SevenNet-0 (machine-learned potential) gives Ag3AuCaIn2Mg (No. 160) (R3m configuration, 50% heteroatomic pairs) (remark: doubtful: the cells may differ in a second way, such as a distortion that only some of them made, so their differences needn't come from the stated change) an energy relative to the Cm order of -10.72 meV/atom. HSE06 predicts that Ag2CdS3SiTe (No. 7) has an energy relative to the Cm order of -8.493 meV/atom. HSE06 gives CoCu10Ru (No. 8) (Imm2 site ordering) (remark: doubtful: it includes the strain energy of another functional's geometry) an energy relative to the Cm order of -12.78 meV/atom. PET-OMat-S (machine-learned potential) predicts that Sn2GeTeSe3 (P1) (P1 order with 42% unlike pairs) has an energy relative to the Cm order of -2.488 meV/atom. BEEF-vdW predicts that AgAlO8SSe (No. 12) (C2/m configuration, 100% heteroatomic pairs) (remark: doubtful: it includes the strain energy of another functional's geometry) has an energy relative to the Cm order of -3.409 meV/atom. vdW-DF gives InGaAl2N3P (Ima2) (remark: doubtful: it includes the strain energy of another functional's geometry) an energy relative to the Cm order of 10.44 meV/atom. PBEsol+D3(BJ) gives ordered InAs0.5P0.5 (No. 31) (remark: doubtful: it includes the strain energy of another functional's geometry) an energy relative to the Cm order of -0.958 meV/atom. MACE-MPA-0 (machine-learned potential) predicts that MoW3Rh8 (Cm) (Imm2 order) has an energy relative to the Cm order of -0.154 meV/atom. MACE-MPA-0 (machine-learned potential) predicts that Al2Ga2N2PAs (Pm) (remark: doubtful: it relaxed to a cell whose proportions differ from the given one's by over 8%) has an energy relative to the Cm order of -10.25 meV/atom. HSE12 gives Co3FePd (No. 2) (P-1 configuration, 62% heteroatomic pairs) (remark: doubtful: it includes the strain energy of another functional's geometry) an energy relative to the Cm order of -1.659 meV/atom. PBEsol predicts that ordered Mg0.5Hg0.5Se (No. 6) has an energy relative to the Cm order of 0.970 meV/atom. r2SCAN predicts that ordered Na0.25Li0.75O (No. 2) (P-1 configuration, 44% heteroatomic pairs) (remark: doubtful: the cells may differ in a second way, such as a distortion that only some of them made, so their differences needn't come from the stated change) has an energy relative to the Cm order of -21.64 meV/atom. r²SCAN0 gives SrVSbO6 (P-1) (P-1 order with 67% unlike pairs) (remark: doubtful: it includes the strain energy of another functional's geometry) an energy relative to the Cm order of -2.473 meV/atom. HSE06 predicts that HfS2Se2Zr (No. 156) (remark: doubtful: it includes the strain energy of another functional's geometry) has an energy relative to the Cm order of 0.222 meV/atom. LDA predicts that AgAuPt3 (No. 1) (remark: doubtful: it includes the strain energy of another functional's geometry) has an energy relative to the Cm order of -0.352 meV/atom. r2SCAN predicts that NbO6PbTa (No. 2) (P-1 configuration, 33% heteroatomic pairs) has an energy relative to the Cm order of -0.111 meV/atom. HSE06+D3 predicts that ordered SiS1.5Se0.5 (No. 2) (P-1 configuration, 50% heteroatomic pairs) has an energy relative to the Cm order of -0.038 meV/atom. GAM predicts that Nb4Ni9Ti2 (No. 2) (remark: doubtful: it includes the strain energy of another functional's geometry) has an energy relative to the Cm order of -0.200 meV/atom. PBEsol+D3(BJ) gives ordered SiS0.5Se1.5 (No. 12) (C2/m configuration, 50% heteroatomic pairs) (remark: doubtful: it includes the strain energy of another functional's geometry) an energy relative to the Cm order of 0.326 meV/atom. PET-OMAD-S (machine-learned potential) gives Cu2HgPbS3Se (No. 1) (P1 configuration, 67% heteroatomic pairs) an energy relative to the Cm order of -7.372 meV/atom. HSE06 gives HgLi2Se3SiTe (No. 9) (remark: doubtful: it includes the strain energy of another functional's geometry) an energy relative to the Cm order of -3.571 meV/atom. r²SCAN+rVV10 gives Au3In2Ni2Pd2 (No. 1) (P1 site ordering) (remark: doubtful: it includes the strain energy of another functional's geometry) an energy relative to the Cm order of -11.35 meV/atom. LAK gives Bi2Ge2Te5 (No. 1) (P1 configuration, 61% heteroatomic pairs) (remark: doubtful: it includes the strain energy of another functional's geometry) an energy relative to the Cm order of 6.569 meV/atom. HSE06 gives Sc2Al3SiGe (P-1) (P-1 order with 100% unlike pairs) (remark: doubtful: it includes the strain energy of another functional's geometry) an energy relative to the Cm order of 0.698 meV/atom. PET-OMat-S (machine-learned potential) gives Au4Ag3CdIn (P-1) (P-1 order with 67% unlike pairs) an energy relative to the Cm order of -0.567 meV/atom. r2SCAN predicts that Cu2CdSnSe3Te (Amm2) has an energy relative to the Cm order of 6.248 meV/atom. HSE06+D3(BJ) gives Ga2Te2ClBr (P1) (P1 order) (remark: doubtful: it includes the strain energy of another functional's geometry) an energy relative to the Cm order of 0.902 meV/atom. HSE06 gives CdInNaS4Zn (No. 1) (P1 configuration, 60% heteroatomic pairs) (remark: doubtful: this method may have relaxed the cell to another structure than the given one) an energy relative to the Cm order of 11.15 meV/atom. MS2 gives Al2SSeTe (No. 1) (P1 configuration, 62% heteroatomic pairs) (remark: doubtful: it includes the strain energy of another functional's geometry) an energy relative to the Cm order of -12.40 meV/atom. r2SCAN predicts that AgAlCd2Se4 (No. 1) (P1 configuration, 54% heteroatomic pairs) has an energy relative to the Cm order of 12.02 meV/atom. optB88-vdW gives Ag2CdGeS3Te (No. 1) (remark: doubtful: it includes the strain energy of another functional's geometry) an energy relative to the Cm order of 6.117 meV/atom. MACE-MPA-0+D3(BJ) (machine-learned potential) predicts that ordered SnS1.5Se0.5 (No. 12) has an energy relative to the Cm order of -2.637 meV/atom.